At the HSE06 level, Be on Si's site next to interstitial F in 4H-SiC in P63mc (remark: the host may rearrange around Be_Si–F_i(+1); Be_Si–F_i can rearrange into a lower defect) shows an E$_b$ (p-type limit, E$_F$ = E$_v$, positive = bound) of 2.66 eV.
At the r²SCAN level, a (11$\bar{2}$0)-oriented surface of ordered AgIn$_{0.5}$Ga$_{0.5}$O$_2$ in P$\bar{3}$m1 (Ag$_2$InGaO$_4$ termination above Ag$_2$InGaO$_4$) shows a mean of the two principal surface stresses (tension positive) of 1.4 N/m.
At the r²SCAN level, the (110) surface of LaB3O6 in C2/c (ending in O over O and B, from the bulk band edges) shows a VBM depth below vacuum of 7.66 eV.
According to HSE06, a F interstitial defect adjacent to a Zn dopant on an In site in bixbyite In$_2$O$_3$ (remark: Zn_In–F_i(0) can rearrange into a lower defect; the host may rearrange around Zn_In–F_i(0); Zn_In–F_i can rearrange into a lower defect; F_i can rearrange into a lower defect) has an E$_b$ (neutral pair from neutral constituents, positive = bound) of 0.51 eV.
According to HSE06, a (10$\bar{1}$1)-oriented surface of Ba$_3$CaO$_6$Pd in R$\bar{3}$c (O termination above BaCa, from the bulk band edges) has a conduction band minimum below the vacuum level of 0.89 eV.
At the r²SCAN level, a vacancy on the O sublattice adjacent to a Nb dopant on a Zr site in monoclinic O$_2$Zr shows an E$_b$ (Nb$_{Zr}^{1+}$ + V$_{O}^{2+}$ → (Nb$_{Zr}$-V$_{O}$)$^{3+}$, positive = bound) of -0.25 eV, an E$_b$ (Nb$_{Zr}^{1+}$ + V$_{O}^{1+}$ → (Nb$_{Zr}$-V$_{O}$)$^{2+}$, positive = bound) of 0.20 eV, an E$_b$ (Nb$_{Zr}^{0}$ + V$_{O}^{1+}$ → (Nb$_{Zr}$-V$_{O}$)$^{1+}$, positive = bound) of 0.54 eV, an E$_b$ (Nb$_{Zr}^{0}$ + V$_{O}^{0}$ → (Nb$_{Zr}$-V$_{O}$)$^{0}$, positive = bound) of 0.61 eV, an E$_b$ (Nb$_{Zr}^{1-}$ + V$_{O}^{0}$ → (Nb$_{Zr}$-V$_{O}$)$^{1-}$, positive = bound) of 0.50 eV and an E$_b$ (Nb$_{Zr}^{1-}$ + V$_{O}^{1-}$ → (Nb$_{Zr}$-V$_{O}$)$^{2-}$, positive = bound) of 0.36 eV.
According to r²SCAN+U, NiO$_5$Ti$_2$ in Cmcm has a nearest-neighbour Ti–O distance of 1.81 Å and a nearest-neighbour Ni–O distance of 1.97 Å.
According to r²SCAN+rVV10, a ($\bar{1}$31)-oriented surface of AsF$_7$Pb in P$\bar{1}$ (a half-occupied layer of F termination above a half-occupied layer of As$_2$F$_{10}$, 2 F, Pb, Pb, a half-occupied layer of F and As$_2$F$_{10}$, from the bulk band edges) has a conduction band minimum below the vacuum level of 4.40 eV.
At the r²SCAN+U+rVV10 level, Cl$_{10}$CoW$_2$ in Cc shows a V/N of 24.4 Å^3/atom.
At the HSE06 level, a Ge dopant on a La site adjacent to a Ge dopant on a La site in hexagonal La$_2$O$_3$ (remark: some electrons of Ge_La–Ge_La(-4) may be the host's own; Ge_La–Ge_La(-4) may not be converged; the host may rearrange around Ge_La–Ge_La(-4)) shows a metastable (3-/4-) transition level above the valence band of 4.14 eV and a metastable (3-/4-) transition level below the conduction band of 1.17 eV.
At the r²SCAN+rVV10 with HSE06 band edges level, a Nb dopant on a Te site in Cs$_2$I$_6$Te in Fm$\bar{3}$m (in equilibrium with the competing phases the host would decompose into) shows a formation energy E$_f$ of the defect with charge +1 for a Fermi level at the top of the valence band of -0.66 eV, a formation energy E$_f$ of the defect with charge 0 for a Fermi level at the top of the valence band of 0.14 eV and a formation energy E$_f$ of the defect with charge -1 for a Fermi level at the top of the valence band of 1.92 eV.
At the r²SCAN with HSE06 band edges level, a P-on-Ga antisite in Al$_2$GaP$_3$ in Cc (in the growth regime where the defect forms most readily) shows an E$_{form}$ (E$_F$ at midgap) of 1.72 eV.